DFT (r2SCAN) predicts that TaW₄ (I4/m, #87) has a calculated band gap of 0.00 eV.
DFT (PBEsol) gives Co2FeSn3 (Cmmm) (remark: not the ground state) a calculated band gap of 0.00 eV.
DFT (PBEsol) gives Al₂CO (P-4m2, #115) (-1% equibiaxial strain in (001)) a calculated band gap of 0.71 eV.
hybrid DFT (HSE06) predicts that BeHg₂MgTe₄ (I-4, #82) has a calculated band gap of 1.62 eV.
hybrid DFT (HSE06) gives In₂TaNbO₈ (P2, #3) (+1.5% equibiaxial strain in (010)) a calculated band gap of 4.86 eV.
hybrid DFT (HSE06) gives AgInBr₂I₂ (P1, #1) a calculated band gap of 3.16 eV.
DFT (PBEsol) gives zincblende ZnS (F-43m, #216) (+3% axial strain along [110] at fixed cross-section) a calculated band gap of 1.89 eV. As measured, unstrained ZnS (zinc blende, F-43m) has a band gap of 3.68 eV (direct, bulk).
DD-PBE0 predicts that Na₂InAsI₆ (R3, #146) has a calculated band gap of 1.77 eV.